CaSb<sub>2</sub>Zr in R3m
functional: r2SCAN meta-GGA
minimum optical phonon frequency ω<sub>min</sub> at the Γ point (imaginary modes negative): 111.0 cm-1

Cd<sub>2</sub>PbSTe<sub>2</sub> in P3m1
functional: r2SCAN meta-GGA
minimum optical phonon frequency ω<sub>min</sub> at the Γ point (imaginary modes negative): 29.44 cm-1
mean high-frequency relative permittivity: 7.708
long-wavelength refractive index n<sub>∞</sub> averaged over polarisation directions: 2.776

Ga<sub>5</sub>N<sub>4</sub>Sb in Imm2
functional: DFT (PBEsol)
minimum optical phonon frequency ω<sub>min</sub> at the Γ point (imaginary modes negative): 66.21 cm-1

AgIr<sub>2</sub>Sc<sub>3</sub> in P4/mmm
functional: DFT-LDA
minimum optical phonon frequency ω<sub>min</sub> at the Γ point (imaginary modes negative): 80.78 cm-1

Cu<sub>2</sub>PdY<sub>3</sub> in P4/mmm
functional: HSE12
minimum optical phonon frequency ω<sub>min</sub> at the Γ point (imaginary modes negative): 66.48 cm-1

Hg4SeTe3 in Pmm2
functional: r2SCAN meta-GGA
minimum optical phonon frequency ω<sub>min</sub> at the Γ point (imaginary modes negative): 13.41 cm-1

BaCs<sub>2</sub>Mg<sub>2</sub>S<sub>4</sub> in C2/m
functional: PET-OMAD-S (machine-learned potential)
minimum optical phonon frequency ω<sub>min</sub> at the Γ point (imaginary modes negative): 37.51 cm-1

BeTe<sub>2</sub>Zn in Pmc2<sub>1</sub>
functional: r2SCAN meta-GGA
minimum optical phonon frequency ω<sub>min</sub> at the Γ point (imaginary modes negative): 49.57 cm-1
lattice thermal conductivity at 300 K, averaged over x, y and z: 16.36 W m⁻¹ K⁻¹
directionally averaged lattice thermal conductivity at 300 K without isotope scattering: 17.52 W m⁻¹ K⁻¹

AuIn2SnBi in P3m1
functional: HISS
minimum optical phonon frequency ω<sub>min</sub> at the Γ point (imaginary modes negative): 36.02 cm-1

GaWZn<sub>2</sub> in P4/mmm
functional: HSE06 hybrid DFT
minimum optical phonon frequency ω<sub>min</sub> at the Γ point (imaginary modes negative): 134.7 cm-1

AsGa<sub>3</sub>InSb<sub>3</sub> in Cm
functional: r2SCAN meta-GGA
minimum optical phonon frequency ω<sub>min</sub> at the Γ point (imaginary modes negative): 35.53 cm-1

C<sub>2</sub>N<sub>2</sub>O<sub>2</sub>Sn in P-1
functional: r2SCAN+rVV10
minimum optical phonon frequency ω<sub>min</sub> at the Γ point (imaginary modes negative): 38.27 cm-1

Al<sub>2</sub>As<sub>3</sub>Ga<sub>3</sub>P<sub>2</sub> in Cm
functional: DFT (PBEsol)
minimum optical phonon frequency ω<sub>min</sub> at the Γ point (imaginary modes negative): 68.56 cm-1

Al<sub>2</sub>GaInSb<sub>4</sub> in Pmm2
functional: PET-MAD-S 1.6 (machine-learned potential)
minimum optical phonon frequency ω<sub>min</sub> at the Γ point (imaginary modes negative): 43.08 cm-1
lattice thermal conductivity at 300 K, averaged over x, y and z: 16.47 W m⁻¹ K⁻¹
directionally averaged lattice thermal conductivity at 300 K without isotope scattering: 16.61 W m⁻¹ K⁻¹

MgPt<sub>2</sub>SrTi in I-4m2
functional: r2SCAN meta-GGA
minimum optical phonon frequency ω<sub>min</sub> at the Γ point (imaginary modes negative): 98.47 cm-1

CdZn2Te3 in Cc, +0.75% biaxial strain in the (001) plane
functional: DFT (PBEsol)
minimum optical phonon frequency ω<sub>min</sub> at the Γ point (imaginary modes negative): 35.40 cm-1